Computed values

FrCl4F [C2/m, no. 12]
functional: r2SCAN+rVV10
mean Bader basin volume (Fr): 42.1 Å³
mean Bader basin volume (Cl): 29.1 Å³
mean Bader basin volume (F): 16.0 Å³

Ba3Pd3Sn2 [Pnma]
functional: DFT (r2SCAN)
mean Bader basin volume (Ba): 30.6 Å³
mean Bader basin volume (Pd): 30.2 Å³
mean Bader basin volume (Sn): 29.3 Å³

NaLaSe4 [P4/nbm, no. 125]
functional: r2SCAN+rVV10
mean Bader basin volume (Na): 9.8 Å³
mean Bader basin volume (La): 21.2 Å³
mean Bader basin volume (Se): 30.7 Å³

Sr2La3Sn4 [P21/c, no. 14]
functional: DFT (r2SCAN)
mean Bader basin volume (Sr): 23.3 Å³
mean Bader basin volume (La): 26.9 Å³
mean Bader basin volume (Sn): 46.6 Å³